Rh(EtCp) adsorbed on Rh(111) precovered with 3.0 I per nm², 1.01 nm² cell; rev-vdW-DF2; shortest bond from adsorbate Rh to surface Rh: 2.47 Å; longest C-C bond length within the adsorbate: 1.52 Å; longest Rh-C bond length within the adsorbate: 2.22 Å